Simulation summary

Crystal & Symmetry & Functional & Mean C-site bond distance (CN = 4) [angstrom] \\
\hline
Sn$_{5}$C$_{3}$Si$_{2}$ & Cm & DFT (r2SCAN) & 2.128 \\
CGeSi & C2/m & DFT (r2SCAN) & 1.902 \\